## ReTcO₆ [No. 225]
HSE06 results
theoretical band gap: 0.00 eV

## Pd₅Bi₄ [No. 12]
r²SCAN results
nearest neighbours (Pd–Pd): 2.77 Å
nearest neighbours (Pd–Bi): 2.86 Å